First-principles data

* amorphous InGaZnO4 with a low mass density of 5.53 g cm⁻³, O atom (bonded to 1 In, 1 Ga and 1 Zn; to 1 In, 1 Ga and 2 Zn without the defect; 2.67 Å from the defect) at an O vacancy holding one H (charge +1; as H on metal; the missing O was bonded to 1 In and 2 Zn; nearest metals Zn at 1.5 Å, Zn at 1.6 Å, In at 2.5 Å, Ga at 2.9 Å and Zn at 3.4 Å): HSE06 on r²SCAN geometries (remark: such values missed their lab check; a learned potential made the glass) C_Q(¹⁷O) 3.60 MHz
* self-trapped holes (a peroxide at charge +2) in amorphous In-Zn oxide (In:Zn = 1:2), on atoms within a few Å of an O site at the top of the valence band, originally bonded to Zn at 1.93 Å, Zn at 1.97 Å, Zn at 2.00 Å, Zn at 2.03 Å: HSE06 (relaxed in HSE06) (remark: a learned potential made the glass; not checked against measurements, and a related check on crystals missed; one site in one model) (2+/0) transition level below the conduction band 1.68 eV, (2+/+) double donor level below the conduction band 1.26 eV, (+/0) donor level below the conduction band 2.10 eV, (2+/0) transition level above the valence band 0.59 eV, (2+/+) double donor level above the valence band 1.00 eV, (+/0) donor level above the valence band 0.17 eV
* a-InGaO (In:Ga = 1:1), O atom (bonded to 4 In; 3.27 Å from the defect) at interstitial H (charge -1; as a hydroxyl; nearest metals Ga at 2.5 Å, In at 2.6 Å, In at 2.8 Å, In at 2.9 Å and In at 3.0 Å): r2SCAN (remark: such values missed their lab check; a learned potential made the glass; metals trap two of the electrons, and in HSE06 such forms are almost never as stable as charge +1; includes a lasting rearrangement of the glass) C_Q(¹⁷O) 2.28 MHz, EFG tensor asymmetry 0.18
* silicon dioxide (SiO2) in P3_121, alpha-quartz, compressed in the [10-10] direction with the remaining stresses relaxed to zero: r2SCAN strain perpendicular to both the compression axis and [-12-10] at 23% axial shortening 6.1 %, strain perpendicular to both the compression axis and [-12-10] at 24% axial shortening 7.5 %
* baddeleyite-type hafnium dioxide, nitrogen dopant on an oxygen site (N_O), O sublattice position coordinated by 3 Hf atoms, mean separation 2.08 Å, total spin magnetization 0 μB (charge state +3), 1 μB (charge state +2), metastable state of the +2 defect: r2SCAN (remark: one charge is never the lowest (negative U); a lower electronic state was found; such energies were too low in their lab check) photon energy of vertical emission on electron capture at charge +3, if radiative 0.28 eV
* chlorine-terminated Si(111) surface, reaction GeH4(g) + Cl* → GeH3* + HCl(g) (exchange with a surface group; the two bonds swap partners) at a surface Si atom, in-plane supercell area of 1.15 nm²: rev-vdW-DF2//r²SCAN+rVV10 (remark: not checked against measurements) reactant adsorption energy (negative if bound) -0.14 eV, reaction energy from separated reactants to separated products 0.49 eV, relative energy of the adsorbed product state before desorption (separated reactants = 0) 0.31 eV, gaseous product desorption energy 0.17 eV
* gaseous GaF3(OMe2), name: (dimethyl ether)trifluorogallium: PBE0-D3(BJ)//ωB97X-D3(BJ) (remark: not checked against measurements) vertical ionisation energy (VIE) 11.98 eV, adiabatic ionization potential (cation consists of loosely bound fragments) 10.45 eV, adiabatic EA with the anion optimized to a complex of weakly interacting fragments 0.92 eV, anion vertical detachment energy (anion consists of loosely bound fragments) 3.53 eV
* (0001) face of bare ruthenium, ordered monolayer of the phosphonic acid C4H11O3P (R-PO(OH)2 → RPO3H* + ½ H2, R = butyl): optB88-vdW on rev-vdW-DF2 geometries (remark: not checked against measurements; a small difference, which magnifies errors) differential reaction energy per molecule from 3.17 to 3.97 molecules/nm² (negative = favorable) -2.5 eV, differential reaction energy per molecule from 3.97 to 4.54 molecules/nm² (negative = favorable) -2.9 eV
* gas-phase DEA pathway from NbO(OH)2 to the fragment anion OH⁻ and its neutral counterpart NbO(OH): ωB97M-V//ωB97X-D3(BJ) (remark: not checked against measurements) minimum energy thermochemically required for the reaction at 0 K 3.63 eV
* reaction MoO2I2(g) + 2 SiH4(g) → Mo(s) + 2 SiO(g) + 4 H2(g) + 2 I(g): ωB97M-V with measured sublimation enthalpies (remark: this method missed its lab check) ΔH_rxn(298 K) 3.40 eV
* SiC in P63mc, 4H polytype, in uniaxial strain normal to (11-20), lateral lattice held: RPBE true tensile stress σ at ε = 18% 48.8 GPa, true tensile stress σ at ε = 21% 51.2 GPa, true tensile stress σ at ε = 24% 52.4 GPa, true tensile stress σ at ε = 27% 52.7 GPa, true tensile stress σ at ε = 30% 52.1 GPa, true tensile stress σ at ε = 33% 50.9 GPa
* isolated neutral Xe–Cs diatomic system, lowest-energy spin-unrestricted solution found: scalar-relativistic ωB97M-V (remark: unlike r2SCAN's) 2M_S at R = 0.8 Å 3, 2M_S at R = 1.1 Å 1, 2M_S at R = 1.3 Å 1, 2M_S at R = 1.6 Å 1
* bare amorphous Al2O3 substrate, S atom (in SH; bonded to H, and to Al of the surface) of reacted H2S (split into SH (on Al) and H (on O)), surface coverage 0.90 nm⁻²: r²SCAN ΔSCF on r²SCAN+rVV10 geometries (remark: not checked against measurements; one small patch, and a learned potential made the glass; other products may be lower) S 2p3/2 core-level shift with respect to S bound to 2 H atoms in gaseous H2S -2.54 eV, S 2p3/2 CLS in the initial-state approximation, relative to S bonded to 2 H in an isolated H2S molecule -0.97 eV, screening contribution to the S 2p3/2 binding energy shift with respect to S bound to 2 H atoms in gaseous H2S -1.57 eV
* a-InGaO (In:Ga = 3:1), In atom (bonded to 6 O; 2.61 Å from the defect) at interstitial H (charge -1; as a hydroxyl; nearest metals In at 2.6 Å, In at 2.6 Å, In at 2.7 Å, Ga at 2.8 Å and Ga at 2.9 Å): r2SCAN (remark: not checked against measurements; a learned potential made the glass; it may ionize in a larger cell; metals trap two of the electrons, and in HSE06 such forms are almost never as stable as charge +1; without the cell's charged background, about 0.2 eV higher per unit of positive charge; with the core hole its sign may differ) initial-state In 1s binding energy relative to the average for indium in the defect-free film 0.38 eV, initial-state chemical shift of the In 1s XPS binding energy from the same atom's defect-free value 0.30 eV
* CaF2-type nickel disilicide, magnesium dopant on a nickel site (Mg_Ni): r2SCAN (remark: not checked against measurements) relaxation volume 18.0 Å³, strain derivative of the formation energy under tensile biaxial strain in the (001) plane -111 meV/%, formation energy change per unit tensile strain under [100] uniaxial stress -33 meV/%
* bare tungsten(110), tetrakis(ethylmethylamido)hafnium adsorbed on a full inhibitor layer of trimethoxy(propyl)silane (bound by Si(nPr)(OMe)3 → SiC5H13O2* + CH2O* + ½ H2; 2.0 per nm²), less one molecule per cell,, A = 1.48 nm² per cell: r²SCAN+rVV10 (remark: the reference layer relaxed to a lower form) shortest H–W distance between the molecule and the surface (H in the molecule, W in the surface) 2.24 Å, height of the precursor's Hf relative to the undisturbed layer's topmost non-H atom 0.7 Å, Q_Bader(adsorbate) -0.03 e
* rutile TiO2 with 4 Hf for Ti in 8 formula units, one quasi-random cell, stress-free, space group Cm, the ideal rutile cell's axes a ≤ b: r²SCAN+rVV10 (remark: not checked against measurements; undoped rutile TiO2 comes out much too soft; includes local shifts around the defects) site-averaged Ti polar displacement δa 0.065 Å, b component of the average Ti polar displacement 0.065 Å, c component of the average Ti polar displacement 0.012 Å
* gaseous Ti(NH2)(NMe2), name: amido(dimethylamido)titanium: B2GP-PLYP-D3(BJ)//ωB97X-D3(BJ) (remark: not checked against measurements; a structure keeps a stray imaginary mode; spin-contaminated) adiabatic electron affinity (EA_a) 0.22 eV
* aqueous [FeCl2(OH)(H2O)2] complex, distorted trigonal bipyramidal, sextet: B3LYP-D4/C-PCM with no outer waters shortest Fe–Cl bond length 2.263 Å, length of the longest iron–chlorine bond 2.290 Å, bond length R(Fe–OH) 1.848 Å, shortest Fe–OH2 bond length 2.089 Å, longest Fe–O(H2O) bond 2.233 Å